Simulation summary

- Cd<sub>2</sub>ZnTe<sub>3</sub> in Cc: HSE06 with spin-orbit coupling Rashba contribution to the spin texture at the conduction band edge (HSE06) 0.00 %, valley splitting at the valence band maximum (HSE06) 0.000 meV, HSE06 lowest direct band gap minus fundamental band gap, both including spin–orbit coupling 0.00 eV
- HfSnO<sub>4</sub> in Cmmm: HSE06 with spin-orbit coupling Rashba contribution to the spin texture at the conduction band edge (HSE06) 0.00 %, valley splitting at the valence band maximum (HSE06) 0.000 meV, HSE06 lowest direct band gap minus fundamental band gap, both including spin–orbit coupling 0.00 eV